DFT results

crystal; symmetry; system; theory; remark; E − E(P63mc ordering) [meV atom⁻¹]
C₂SiTi; P3m1; ordering with P3m1 symmetry, 38% of pairs unlike; r2SCAN; doubtful: it includes the strain energy of another functional's geometry; -35.44
C₂SiTa; P3m1; ordering with P3m1 symmetry, 25% of pairs unlike; PET-OMat-S (machine-learned potential); -; -85.15
As₂In₃P; P3m1; ordering with P3m1 symmetry, 17% of pairs unlike; r²SCAN+D3(BJ); doubtful: it includes the strain energy of another functional's geometry; -0.129
magnesium zinc oxide (MgZn₂O₃); P3m1; ordering with P3m1 symmetry, 33% of pairs unlike; PBE+D3(BJ); doubtful: it includes the strain energy of another functional's geometry; -0.316
WSSe; P3m1; -; LDA; doubtful: it includes the strain energy of another functional's geometry; 4.804
gallium aluminum nitride (GaAl₂N₃); P3m1; ordering with P3m1 symmetry, 17% of pairs unlike; PBEsol+D3(BJ); doubtful: it includes the strain energy of another functional's geometry; -0.383
C₂PbSi; P3m1; ordering with P3m1 symmetry, 25% of pairs unlike; PBE; -; 32.13
ordered Sn₀.₅Si₀.₅C; P3m1; ordering with P3m1 symmetry, 38% of pairs unlike; PBEsol; doubtful: it includes the strain energy of another functional's geometry; 10.35
Zn2SSe; P3m1; P3m1 order with 12% unlike pairs; PET-OMat-S (machine-learned potential); -; -0.547
ordered W₀.₂₅Mo₀.₇₅N; Cmce; -; LDA (VWN); doubtful: it includes the strain energy of another functional's geometry; 5.626
gallium aluminum nitride (Ga₂AlN₃); P3m1; ordering with P3m1 symmetry, 17% of pairs unlike; HSEsol; doubtful: it includes the strain energy of another functional's geometry; -0.845
SeTeW; P3̄m1; ordering with P3̄m1 symmetry, 10% of pairs unlike; revTPSS; doubtful: it includes the strain energy of another functional's geometry; 4.350